| compound | space group | method | result |
|---|---|---|---|
| orthorhombic PbSe4Yb2 | Pnma, orthorhombic | r2SCAN+rVV10 | 4p-projected electron count per Se site in the occupied bands 4.6; centroid of the occupied Se 4p PDOS (EF = 0) -1.83 eV |
| La6As3Se2S | C2/m | r2SCAN+rVV10 | volume-normalized absorption cross section of a small nanosphere in water (400–700 nm) 9.2 μm²/μm³; volume-normalized absorption cross section of a small nanosphere in water (700–1350 nm) 23 μm²/μm³ |